Calculated properties

formula & space group & case & functional & remark & result \\
\hline
monoclinic V3Ni2Ir & C2/m & - & SevenNet-0 (machine-learned potential) & - & v_t (polycrystal) 2.180 km s⁻¹; Debye temperature from elastic wave velocities 314.8 K \\
orthorhombic MnFe2Co2 & Fmmm & - & MACE-MPA-0 (machine-learned potential) & - & mean atomic volume 11.4 Å^3/atom \\
tetragonal Zr2AuAg & P4mm & - & rVV10 & doubtful: it includes the strain energy of another functional's geometry & heat of formation -0.33 eV per atom \\
trigonal Na2CdSTe & P3m1 & (11-20) slab, 11.4 Å thick layer & N12-SX & - & theoretical minimum direct band gap 2.527 eV \\